First-principles data

1. H2BOF3·H2O in P21/c: r²SCAN+rVV10 shifted to the HSE06 gap onset of direct absorption at 1 per μm 9.78 eV, calculated onset above band gap 0.20 eV, onset of direct absorption at 10 per μm 10.70 eV, direct absorption at 589 nm 0.00 per μm, efficiency of an ideal solar cell 0.5 μm thick by direct absorption 0.0 %